Calculated properties

- tetragonal MoSi2: phonons alone in r2SCAN, at 300 K electron mean free path λ at room temperature (r2SCAN, with any SOC correction) 42.1 nm, phonon-limited electrical resistivity at room temperature (r2SCAN, including any spin-orbit correction) 14.59 μΩ-cm
- Cr3Si4 (I4/mmm): phonons alone in r2SCAN, at 300 K electron mean free path λ at room temperature (r2SCAN, with any SOC correction) 8.5 nm, phonon-limited electrical resistivity at room temperature (r2SCAN, including any spin-orbit correction) 31.12 μΩ-cm
- Sc2GaAl5 (I4mm): phonons alone in r2SCAN, at 300 K electron mean free path λ at room temperature (r2SCAN, with any SOC correction) 10.2 nm, phonon-limited electrical resistivity at room temperature (r2SCAN, including any spin-orbit correction) 13.93 μΩ-cm
- TaMo2 (Cmcm): the Boltzmann equation for a metal (on r2SCAN's electron-phonon coupling, with PBEsol's spin-orbit correction) electron mean free path λ at room temperature (r2SCAN, with any SOC correction) 21.2 nm, resistivity due to electron-phonon scattering at room temperature 4.78 μΩ-cm, r2SCAN resistivity of a square wire of width 8 nm at room temperature, including any spin-orbit correction 13.4 μΩ-cm, r2SCAN Drude scattering time τ of electrons at room temperature, including any SOC correction 23.6 fs, resistivity anisotropy ρ_max/ρ_min (r2SCAN, with any spin-orbit correction) 1.66, r2SCAN electron-phonon resistivity at room temperature in the lowest-resistivity direction, including any SOC correction 4.02 μΩ-cm
- Y3Ru3Ga (Cmcm): phonons alone in r2SCAN, at 300 K electron mean free path λ at room temperature (r2SCAN, with any SOC correction) 3.6 nm, phonon-limited electrical resistivity at room temperature (r2SCAN, including any spin-orbit correction) 72.26 μΩ-cm
- Sc2SiS (Cmcm): phonons alone in r2SCAN, at 300 K electron mean free path λ at room temperature (r2SCAN, with any SOC correction) 6.0 nm, phonon-limited electrical resistivity at room temperature (r2SCAN, including any spin-orbit correction) 38.84 μΩ-cm
- Ti2B2C (Cmcm): phonons alone in r2SCAN, at 300 K electron mean free path λ at room temperature (r2SCAN, with any SOC correction) 17.7 nm, resistivity due to electron-phonon scattering at room temperature 11.01 μΩ-cm
- Ba6Zn2Ga (Fmmm): phonons alone in r2SCAN, at 300 K electron mean free path λ at room temperature (r2SCAN, with any SOC correction) 5.1 nm, phonon-limited electrical resistivity at room temperature (r2SCAN, including any spin-orbit correction) 53.61 μΩ-cm